Calculated properties

We ran transition-state theory on rev-vdW-DF2//r2SCAN+rVV10 on the reaction Ta-O-H* + TiCl4 → Ta-O-TiCl3* + HCl (next cycle's ligand exchange; following O-H* + TaCl5 → O-TaCl4* + HCl and then O-TaCl4* + H2O → O-TaCl3(OH)* + HCl and then O-TaCl3(OH)* + H2O → O-TaCl2(OH)2* + HCl and then O-TaCl2(OH)2* + H2O → O-TaCl(OH)3* + HCl and then O-TaCl(OH)3* + H2O → O-Ta(OH)4* + HCl; the grafted Ta is bonded to one O and one OH of the surface) on α-cristobalite SiO2(101) with 4.9 single silanols per nm² (1.63 nm² cell) (remark: r2SCAN+rVV10 missed its lab check on barriers) and found that its log10 of the rate of crossing the barrier in s⁻¹ (from the gas at 1 Torr, per free site, 300 °C) is 4.3, its log10 of the rate of crossing the barrier in s⁻¹ (from the gas at 1 Torr, per free site, 400 °C) is 3.8, its log10 of the rate constant of crossing the barrier in s⁻¹ (from the adsorbed state, 100 °C) is 3.9, its log10 of the rate constant of crossing the barrier in s⁻¹ (from the adsorbed state, 200 °C) is 5.8, its log10 of the rate constant of crossing the barrier in s⁻¹ (from the adsorbed state, 300 °C) is 7.1 and its log10 of the rate constant of crossing the barrier in s⁻¹ (from the adsorbed state, 400 °C) is 8.0. When the etch step (*Ge)2(*GeH)Ge(SH) + H2O(g) → (*Ge)2(*GeH)Ge(OH) + H2S(g) (H2O replacing SH) on half-SH, half-H terminated Ge(100)-(2×1) surface (one of each per dimer, every SH on the same side of the row) (site Ge coordinated initially by S (2.26 Å) plus Ge (2.45, 2.46, 2.50 Å), 1.28 nm² surface cell) is calculated with transition-state theory on RPBE//r2SCAN+rVV10 (remark: r2SCAN+rVV10 missed its lab check on barriers), the log10 of the rate of crossing the barrier in s⁻¹ (from the gas at 1 Torr, per free site, 25 °C) is -20.5, the log10 of the rate of crossing the barrier in s⁻¹ (from the gas at 1 Torr, per free site, 250 °C) is -10.9 and the log10 of the rate of crossing the barrier in s⁻¹ (from the gas at 1 Torr, per free site, 600 °C) is -5.7.